Computed values

At the rev-vdW-DF2 level, NH₂NH* → NH₂* + NH* on Ru(101̄1) (remark: this method missed its lab check) shows an activation energy from the adsorbed reactant of 0.52 eV.
At the HSE06 on r2SCAN geometries level, an O atom (bonded to 1 In, 1 Ga and 1 Zn; to 2 In, 1 Ga and 1 Zn without the defect; 2.53 Å from the defect) at an O vacancy (charge 0; the missing O was bonded to 2 In and 1 Ga; nearest metals Ga at 1.5 Å, In at 1.8 Å, Zn at 3.2 Å, In at 3.3 Å and Zn at 3.4 Å) in amorphous multicomponent oxide with In, Ga and Zn cations in a mole ratio of 5:1:6 (remark: such values missed their lab check; a learned potential made the glass; includes a lasting rearrangement of the glass) shows a ¹⁷O C_Q of 4.84 MHz.
According to HSE06-D3(BJ) on r2SCAN+rVV10 geometries, an isolated B atom on suspended monolayer h-BN with one N monovacancy (through-sheet diffusion saddle point, relaxed defect differs above and below, one side chosen as upper) (remark: changing places with one of the sheet's atoms may be far easier) has a computed HOMO–LUMO gap at the Γ point in a periodic sheet of 71 atoms of 2.86 eV.
According to RPBE//r2SCAN+rVV10, the reaction SiMe2(nBu)(NMe2) → C8H20NSi* + H* (by C-H scission; SiMe2(nBu)(NMe2) = butyl(dimethylamino)dimethylsilane) on bare Mo(110) (1.12 nm² cell) (remark: r2SCAN+rVV10 missed its lab check on barriers; crowded by its periodic images) has an activation energy Ea referenced to the adsorbed state of 0.61 eV and a transition-state level, with the zero of energy at the separated reactants of 1.34 eV.
According to r2SCAN ΔSCF, an O atom (neighbours Zn at 1.97 Å (which has 4 O), Zn at 2.00 Å (4 O), In at 2.03 Å (5 O); 2.81 Å from the defect) at an O vacancy (charge 0; the missing O was bonded to 1 In, 2 Ga and 1 Zn; nearest metals Ga at 1.6 Å, Ga at 1.7 Å, Zn at 1.8 Å, In at 2.8 Å and Ga at 3.2 Å) in amorphous In-Ga-Zn oxide (In:Ga:Zn = 1:3:6) (remark: not checked against measurements; a learned potential made the glass) has a ΔBE(O 1s) relative to the O mean in the defect-free film of -0.69 eV.
At the r2SCAN+rVV10 level, the reaction N-H* + SiCl4 → N-SiCl3* + HCl on amorphous Si2N2O with 1.7 NH2, 3.4 OH and 3.4 NH per nm² (1.18 nm² cell) (remark: this method missed its lab check on barriers; its edge-sharing tetrahedra may be unusually reactive; one patch of a glass that a learned potential made; the slab has a lower form) shows an activation energy Ea referenced to the adsorbed state of 0.48 eV and a transition-state level, with the zero of energy at the separated reactants of 0.03 eV.
At the PBE0-D3(BJ)//ωB97X-D3(BJ) level, gaseous CoBr(CO)2⁺ (quartet, cation of: bromodicarbonylcobalt) shows a relative electronic energy of the doublet state (quartet = 0) of 0.38 eV.
At the r²SCAN level, an O interstitial (Oᵢ) in wurtzite GaN (P6₃mc) (charge 0, Cs symmetry, local vibrational mode: the 2nd highest of 3, in a phonon gap) (remark: its lab check passed, but had no case like this) shows a mode frequency (harmonic) of 451 1/cm, a harmonic frequency ω with the defect oxygen atom labeled as ¹⁸O instead of ¹⁶O of 448 1/cm and a harmonic LVM frequency for ¹⁵N instead of ¹⁴N at one nitrogen located 1.46 Å from the defect oxygen of 442 1/cm.
At the B2GP-PLYP-D3(BJ)//ωB97X-D3(BJ) level, the gas-phase dissociative electron attachment e⁻ + SnCl2(SMe2) → SnCl2⁻ + Me2S (remark: not checked against measurements) shows a thermochemical threshold at 0 K of -0.64 eV.
According to B2GP-PLYP-D3(BJ)//ωB97X-D3(BJ), the gas-phase dissociation TeH(NMe2) → Te(NMe2) + H (remark: not checked against measurements) has a bond dissociation energy at 0 K of 2.41 eV.
According to HSE06-D3(BJ)//r2SCAN+rVV10, the reaction H* + H* → H2(g) (recombinative desorption) at neighbouring atoms of two dimers in one row (Si-H and C-H) on H-terminated Si(001)-(2×1) (cell cross-section 2.36 nm² parallel to the surface) (remark: r2SCAN+rVV10 missed its lab check on barriers) has an activation barrier of 3.22 eV and a reverse barrier from the adsorbed products of 0.40 eV.
According to r²SCAN, a Ga atom (neighbours O at 1.79, 1.85, 1.89 and 1.92 Å; nearest metal Zn at 2.82 Å; 4.07 Å from the defect) at an O vacancy holding one H (charge 0; as H on metal; the missing O was bonded to 1 In, 1 Ga and 1 Zn; nearest metals Zn at 1.7 Å, In at 2.0 Å, Ga at 2.4 Å, Ga at 3.4 Å and Ga at 3.6 Å) in a-InGaZnO₄ (cooling rate 3 K/ps) (remark: a learned potential made the glass; this form is never the stable one in HSE06) has an atomic s spin population ρs in the PAW sphere of 0.002 electrons, a p component of the local spin magnetization in the PAW sphere of 0.002 electrons and a l = 2 spin population in the atom's PAW augmentation sphere of 0.001 electrons.
According to r²SCAN, As₃La₄ (I4̄3d) (r2SCAN-relaxed structure) (remark: without dispersion, so weakly bound layers or chains may lie too far apart) has a resistivity–mean free path product, constant-λ approximation of 22.9 ×10⁻¹⁶ Ω m².
At the HSE06 ΔSCF on r2SCAN geometries level, a Si–vacancy defect pair (SiHf–VO) in monoclinic HfO₂ (P2₁/c) (charge -2, on the O site with 3 Hf at 2.04 to 2.14 Å, atom: O with 1 Si at 1.76 Å and 2 Hf at 2.05 to 2.17 Å, 1.8 Å from the defect) (remark: such values missed their lab check) shows an O 1s core-level shift relative to the same site in the perfect crystal of -0.30 eV and an O 1s XPS chemical shift vs. the mean of all oxygen sites in the defect-free crystal of -0.56 eV.
According to r²SCAN, an Ag-for-Si substitution (AgSi) in β-N₄Si₃ (P6₃/m) (spin state with total moment 2 μB for defect charge -1 and 1 μB for defect charge -2) (remark: such values missed their lab check) has a lattice relaxation energy in charge state -1, starting from the relaxed structure of charge state -2 of 0.51 eV, an electron–phonon coupling strength (Huang–Rhys factor) in charge state -1, from the geometry of charge state -2 of 9.6, an effective harmonic phonon energy of the q = -1 potential energy curve in the -1/-2 configuration coordinate diagram of 37 meV, a lattice relaxation energy in charge state -2, starting from the relaxed structure of charge state -1 of 0.54 eV, an electron–phonon coupling strength (Huang–Rhys factor) in charge state -2, from the geometry of charge state -1 of 10 and an effective harmonic phonon energy of the q = -2 potential energy curve in the -1/-2 configuration coordinate diagram of 40 meV.
At the r²SCAN level, cobalt at the [11̄0] tilt Σ3 (111) symmetric coincidence-site-lattice grain boundary in BCC W (area per solute atom of 0.70 nm²) (remark: not checked against measurements) shows an E_seg^FS (substitutional site in bulk W → as-cleaved surface site, negative = bound) of -1.28 eV.
According to scalar-relativistic MP2, the Ar + Ga system (two neutral atoms in free space) (spin-polarized (unrestricted), lowest state found) (remark: unlike r2SCAN's) has a net number of unpaired electrons at 0.2 Å of 5.
At the scalar-relativistic r2SCAN level, an isolated pair of neutral Mn and Y atoms (lowest electronic state found, head-on collision, by centre-of-mass energy) (remark: not checked against measurements) shows a closest-approach distance at 1000 eV of 0.582 Å and a closest-approach distance at 3000 eV of 0.4026 Å.
At the optB88-vdW//rev-vdW-DF2 level, SiH₃ on the Si-terminated TiSi₂(111) slab (Strukturbericht C54, initial Br adatom density 8.8 per nm²) (1.36 nm² of surface per periodic cell) (remark: the same calculation in rev-vdW-DF2 missed its lab check on clean surfaces; the surface itself rearranges; an adsorbed state may be short-lived; the layer has a lower arrangement that the search missed; the search may have missed a lower arrangement of the layer; may include a further rebuilding of the surface; the layer is metastable) shows a formation energy referenced to gas-phase SiH₄ and H₂ of 0.40 eV and a change in adsorption energy relative to the clean surface (positive = weaker binding) of 0.74 eV.
At the DLPNO-CCSD(T)/CBS//B3LYP-D4 plus ωB97M-V/SMD solvation level, the aqueous Si(OH)F₂-CH₂SiH₃ + F⁻ reaction (Si-C cleavage, SiC or SiCO cluster model) (3 added explicit waters, c(etchant) = 1 mol/L, along the associative path) (remark: this method missed its lab check; the change with temperature is unreliable) shows a log10 of the Eyring rate constant per bond (s⁻¹) at 80 °C and 1 M etchant of -10.8.
According to HSE06 ΔSCF on r2SCAN+rVV10 geometries, a surface Cl atom (bonded to Si, and to Al of the adsorbate; 0.1 Å below the adsorbate-free surface's top heavy atom) beside intact adsorbed AlCl3 on Si(100)-(2×1), with one Cl on each dimer atom (coverage 0.85 per nm²) (remark: its lab check passed, but had no case like this) has a Cl 2p3/2 BE (vs. E_vac of the adsorbate-free surface, one-point calibration to experiment) of 205.16 eV.
At the r²SCAN level, Al at the coincidence-site interface formed by joining Cu(111) to Ru(0001) (lowest-energy site, 1 solute per 0.72 nm², 13:12 coincidence of surface cells, 16.1° rotation, Ru strained -2.7% and -2.7%) (remark: an idealized interface, with no sites tried inside the Ru) shows a shortest Al-Cu distance from the solute of 2.42 Å, a shortest Al-Ru distance from the solute of 2.55 Å, a net Bader charge of the Al solute of 1.82 e and a Voronoi volume VV of solute Al of 12.4 Å3.
According to r2SCAN + T-matrix and Boltzmann transport, interstitial Mg in cubic BAs (F-43m) (charge +2, no free-carrier scattering, 1e20 defects/cm³) (remark: this method missed its lab check on dopants that give free carriers) has a κL reduction at room temperature of 88 % and an additional thermal resistivity at room temperature of 5.2 m K/kW.
According to r2SCAN + T-matrix and Boltzmann transport, a Zn-for-Zr substitution (ZnZr) in baddeleyite (O₂Zr) (-2 charge state, excluding phonon scattering by free carriers, isotropic average) (remark: this method missed its lab check on dopants that give free carriers; the defect's scattering is probably a little low; the host's anharmonic force constants fit less well than usual) has a κ_lat(300 K) at a defect concentration of 1×10¹⁷ cm⁻³ of 10.8 W/mK, a phonon heat conductivity for 1 × 10¹⁸ defects per cubic centimetre at room temperature of 10.7 W/mK, a lattice thermal conductivity at room temperature for a defect concentration of 1 × 10¹⁹ cm⁻³ of 10.4 W/mK, a κL at room temperature with 1 × 10²⁰ defects/cm³ of 8.55 W/mK and a lattice thermal conductivity (LTC) with 1 × 10^21 defects/cm^3 at room temperature of 4.65 W/mK.